1. ZrTe2S6 [C2/m]: DFT-LDA (remark: doubtful) conduction-band effective mass 0.49 m₀
2. Ge2SnS2Se4 [P3m1]: TASK conduction-band effective mass 0.42 m₀
3. In3AlZn2O8 [R-3m]: GGA-PBEsol conduction-band effective mass 0.21 m₀
4. SrMgO2 [P4/nmm]: GGA-PBEsol conduction-band effective mass 0.55 m₀
5. ZnSc2GeO6 [R3]: vdW-DF3-opt1 conduction-band effective mass 0.50 m₀
6. Cd2BeSSe2 [P3m1]: r2SCAN meta-GGA conduction-band effective mass 0.16 m₀
7. K2O [P42/mnm]: DFT-LDA conduction-band effective mass 0.35 m₀
8. La2SeF2Cl2 [R-3m]: HSE06+D3(BJ) conduction-band effective mass 0.57 m₀
9. Mn2F3I [Cm]: r²SCAN+D3(BJ) (remark: not the ground state; doubtful) conduction-band effective mass 0.44 m₀
10. BiCuBaTe3 [P2_1/m]: r2SCAN meta-GGA conduction-band effective mass 0.24 m₀
11. Sn4PbSeTe4 [I4mm]: optB88-vdW conduction-band effective mass 0.31 m₀
12. AgScS2 [P-3m1]: r2SCAN meta-GGA conduction-band effective mass 0.54 m₀
13. YSi2NbO8 [I-4m2]: DFT-LDA (remark: doubtful) conduction-band effective mass 2.02 m₀
14. K3H2F [Immm]: DFT-LDA conduction-band effective mass 0.65 m₀
15. SrSe3 [P-421m]: r2SCAN meta-GGA conduction-band effective mass 0.63 m₀
16. NbTaIn2O8 [P2]: DFT-LDA conduction-band effective mass 1.14 m₀